DFT results

freestanding (110)-oriented monoclinic HfO2 (P21/c) thin film with a thickness of 8 cation layers, each surface carrying 3 added HCl per 38 Å² by r2SCAN on r2SCAN+rVV10 geometries (remark: not checked against measurements; some molecules are loosely bound and turn easily; sensitive to the arrangement of H) => magnitude of the vacuum-level offset between the two faces 0.04 eV
the gas-phase reaction Zr(SiMe3)4 → Zr(SiMe3)3 + SiMe3 by a collision-limit estimate on PBE0-D3(BJ) (remark: not checked against measurements) => log10 of an upper bound on the high-pressure rate constant in s⁻¹ at 200 °C -6.0, log10 of an upper bound on the high-pressure rate constant in s⁻¹ at 300 °C -1.4, log10 of an upper bound on the high-pressure rate constant in s⁻¹ at 400 °C 1.8
2H-tungsten(IV) selenide (space group P6_3/mmc), phosphorus-for-selenium substitution by DD-RSH-CAM (remark: this method missed its lab check) => highest stable charge state 0.00 e, q_min (lowest stable charge state) -1 e
fcc iridium (space group Fm-3m), (110) surface orientation, [1-10] transport direction, no grain boundaries, purely diffuse surface scattering by r2SCAN + a Boltzmann size-effect model => ρ_film (5 nm, 295 K) 7.31 micro-ohm cm, ρ_film (10 nm, 295 K) 6.03 micro-ohm cm, ρ_film (20 nm, 295 K) 5.32 micro-ohm cm
clean Ag(111), ordered monolayer of the phosphonic acid C8H19O3P (R-PO(OH)2 → RPO3H* + ½ H2, R = octyl), molecular coverage 3.47 nm⁻², 1 per periodic cell by rev-vdW-DF2 => number of tail bonds in the gauche conformation 0 per cell, average number of bonds formed with the substrate 3 per molecule, average length of the bonds between the molecule's oxygen and surface silver 2.40 Å
alpha-germanium, rhenium substitutional, 1E20 defects/cc, defect charge -1, free-carrier scattering off by r2SCAN + T-matrix and Boltzmann transport (remark: this method missed its lab check on dopants that give free carriers) => κ_lat at 300 K with the defects modeled as pure mass disorder 40.9 W/(m·K), lattice thermal conductivity at 300 K with defect scattering from force-constant changes only 48.9 W/(m·K)
RhSi (rhodium monosilicide) (space group Pnma), exchange of a host Si atom with a neighboring Si vacancy, hop length 3.71 Å, hop vector (-0.5, 0, -0.39) in units of the lattice vectors a, b, c by LAK + a wind-force scattering model (remark: the same calculation in r2SCAN missed its lab check; may be far off, as the crystal has few carriers; the calculated sign isn't robust; its sign is often wrong in transition metals) => electron-wind parameter K = ρZ_wind for I ∥ jump vector, counted negative when the wind drives the atom along the electron flow -72 micro-ohm cm
Al2O3 on (0001) Al0.25Ga0.75N, N atom (bonded to 1 H at 1.02 Å, 1 Al at 1.91 Å and 2 Ga at 1.96 to 1.97 Å; 1.1 Å into the Al0.25Ga0.75N from the interface at the N face (000-1) of Al0.25Ga0.75N) in a stack by PBEsol ΔSCF on HSE06 geometries (remark: atoms' shifts narrowly missed their lab check; one small model of the interface; the glass has partly ordered) => N 1s chemical shift from the average binding energy in the bulk-like region of the Al0.25Ga0.75N 0.77 eV, initial-state (IS) term of the N 1s core-level shift (CLS) with the mean line inside the Al0.25Ga0.75N set to zero 0.22 eV, final-state (relaxation) component of the N 1s chemical shift referenced to the mean peak position inside the Al0.25Ga0.75N 0.55 eV